FeP₃O₁₁(010) slab (C2/c, no. 15), outermost layer O (out of PO₃), subsurface 2 O, 2 O (out of PO₃), 2 P, half a plane of O, 2 O, PO (out of PO₃), 2 O, 2 Fe, 2 O, 2 O, PO₂ (out of PO₃) and 2 P | r²SCAN+U | shift of the outer O atoms toward the vacuum, relative to the slab midplane -0.08 Å
corundum (aluminium oxide), Si_O center | r²SCAN with HSE06 band edges (remark: further charges may be stable) | unpaired electron count at charge +4 0.00 | unpaired electron count at charge +2 0.00 | unpaired electron count at charge +1 1 | unpaired electron count at charge 0 0.00 | unpaired electron count at charge -1 1 | unpaired electron count at charge -2 0.00
CdCu₂SiSeS₃(001) slab (Cm, no. 8), outermost layer half a plane of Cu, subsurface SeS, from the bulk band edges | r2SCAN | electron affinity (EA) 3.6 eV
V₀.₂₅Mn₀.₇₅B₂ (P6/mmm, no. 191), disordered solid solution | r2SCAN | formation enthalpy -0.4 eV/atom